Computed values

a mean-field microkinetic model on rev-vdW-DF2 (worse than guessing on published processes) gives three-step thermal RhAl ALD on the Al/Rh-terminated (110) face of RhAl with [RhCl(CO)2]2, Al(CH3)3 and H2 pulsed in that order (doses: 10 Pa for 2 s then 100 Pa for 10 s then 100 Pa for 10 s, with 5 s purges) (remark: this model missed its lab check; growth from the precursor alone may be false; the model has no sink for the precursor's carbon, so any that stays limits growth; self-limited growth, off the film's composition, with solid C favoured) a net Al growth per cycle (100 °C) of 0.062 atoms/nm², a net Rh growth per cycle (100 °C) of 2.3 atoms/nm², a net Al growth per cycle (200 °C) of 1.6 atoms/nm² and a net Rh growth per cycle (200 °C) of 16 atoms/nm².
a mean-field microkinetic model on rev-vdW-DF2 (worse than guessing on published processes) predicts that the three-pulse thermal ALD process for RuAl with Ru3(CO)12 first, Al(CH3)2Cl second and H2 third on Al-terminated RuAl(100) (doses: 10 Pa for 2 s then 100 Pa for 10 s then 100 Pa for 10 s, with 5 s purges) (remark: this model missed its lab check; growth from the precursor alone may be false; the model has no sink for the precursor's carbon, so any that stays limits growth; self-limited growth, off the film's composition, with solid C favoured) has a net Al growth per cycle (400 °C) of 0.72 atoms/nm² and a net Ru growth per cycle (400 °C) of 0.29 atoms/nm².
a mean-field microkinetic model on rev-vdW-DF2 (worse than guessing on published processes) gives thermal ALD of IrAl on Al/Ir-terminated IrAl(110) from Ir(C2H4)2Cp, then Al(N(CH3)2)3, then H2 (doses: 10 Pa for 2 s then 100 Pa for 10 s then 100 Pa for 10 s, with 5 s purges) (remark: this model missed its lab check; the model has no sink for the precursor's carbon, so any that stays limits growth; self-limited growth, with solid AlN favoured) a net Al growth per cycle (200 °C) of 0.64 atoms/nm² and a net Ir growth per cycle (200 °C) of 0.64 atoms/nm².
a mean-field microkinetic model on optB88-vdW//rev-vdW-DF2 (worse than guessing on published processes) predicts that thermal ALD of CuAl2 on Al-terminated θ-CuAl2(001) from Cu(hfac)2, then Al(N(CH3)2)3, then H2 (doses: 10 Pa for 2 s then 100 Pa for 10 s then 100 Pa for 10 s, with 5 s purges, hfac: hexafluoroacetylacetonate) (remark: this model missed its lab check; the precursor already loosens a ligand as it lands; the model has no sink for the precursor's carbon, so any that stays limits growth; saturation is unsure, as dense layers rebuild the surface; no growth of CuAl2, with solid Al2O3 favoured; that may be false, as this functional puts deposition too far uphill; not yet steady) has a net Al growth per cycle (400 °C) of -0.0092 atoms/nm² and a net Cu growth per cycle (400 °C) of 0.00 atoms/nm².
a mean-field microkinetic model on r2SCAN+rVV10//rev-vdW-DF2 (worse than guessing on published processes) gives thermal ALD of CoAl on Al/Co-terminated CoAl(110) from CoH(PF3)4, then AlH(CH3)2 (doses: 10 Pa for 2 s then 100 Pa for 10 s, with 5 s purges) (remark: this model missed its lab check; growth from the precursor alone may be false; the slab's lower magnetic state isn't used; no growth of CoAl, with solid C favoured; that may be false, as this functional puts deposition too far uphill) a net Al growth per cycle (100 °C) of 0.00 atoms/nm² and a net Co growth per cycle (100 °C) of 0.00 atoms/nm².
a mean-field microkinetic model on r2SCAN+rVV10//rev-vdW-DF2 (worse than guessing on published processes) gives Al3Ti growth on the Al-terminated Al3Ti(110) surface by thermal ALD with sequential pulses of Ti(N(CH3)2)4 and then Al(CH3)3 (doses: 10 Pa for 2 s then 100 Pa for 10 s, with 5 s purges) (remark: this model missed its lab check; the model has no sink for the precursor's carbon, so any that stays limits growth; saturation is unsure, as dense layers rebuild the surface; the cycles deposit an excess of the co-reactant's metal, with solid C favoured; the co-reactant alone keeps depositing its own metal) a net Al growth per cycle (400 °C) of 60 atoms/nm² and a net Ti growth per cycle (400 °C) of 0.00 atoms/nm².
a mean-field microkinetic model on r2SCAN+rVV10//rev-vdW-DF2 (worse than guessing on published processes) gives thermal ALD of TiAl on Al-terminated γ-TiAl(110) from TiI4, then AlCl3, then H2 (doses: 10 Pa for 2 s then 100 Pa for 10 s then 100 Pa for 10 s, with 5 s purges) (remark: this model missed its lab check; saturation is unsure, as dense layers rebuild the surface; the slab's lower magnetic state isn't used; no growth of TiAl, with solid Ti7Cl16 favoured; that may be false, as this functional puts deposition too far uphill) a net Al growth per cycle (100 °C) of 0.00 atoms/nm² and a net Ti growth per cycle (100 °C) of 0.00 atoms/nm².
a mean-field microkinetic model on optB88-vdW//rev-vdW-DF2 (worse than guessing on published processes) predicts that NiAl thermal ALD with alternating Ni(CH2CHCH2)2 and AlH(CH3)2 pulses, Ni(CH2CHCH2)2 first, on NiAl(110) with mixed Al–Ni termination (doses: 10 Pa for 2 s then 100 Pa for 10 s, with 5 s purges) (remark: this model missed its lab check; growth from the precursor alone may be false; the model has no sink for the precursor's carbon, so any that stays limits growth; saturation is unsure, as dense layers rebuild the surface; the cycles deposit an excess of the co-reactant's metal, with solid C favoured; the co-reactant alone keeps depositing its own metal; the precursor alone deposits more if its residues can form a compound) has a net Al growth per cycle (300 °C) of 20 atoms/nm² and a net Ni growth per cycle (300 °C) of 0.030 atoms/nm².